Simulation summary

formula, space group, method, superconducting temperature by anisotropic Eliashberg theory in r2SCAN [K]
CoCuBe2, P4/mmm, anisotropic Eliashberg theory in r2SCAN, 0.0
BaPdSn3, I4mm, anisotropic Eliashberg theory in r2SCAN, 0.0